Simulation summary

With PBEsol, we obtain for IrCu2Al3 (space group P-3m1, trigonal) a min. optical phonon freq. at Γ (imag. as negative) of 102.8 cm⁻¹, an e-ph resistivity at 300 K (I ∥ ab) of 10.69 uOhm cm, a phonon-limited electrical resistivity ρ_c at 300 K of 14.39 uOhm cm, an electron-phonon coupling strength λ of 0.343 and an electron mean free path λ (300 K) of 11.55 nm.
With PBEsol, we obtain for ordered Sr0.5Ca0.5O2 (space group C2/m, monoclinic) an average volume per atom of 13.5 Å3/atom.